DFT results

(131)-oriented Zr3Sb surface in #63 | r²SCAN | surface formation energy 1.3 J/m2
Co2Rh in C2/m, (201) surface | r²SCAN | surface formation energy 2.3 J/m2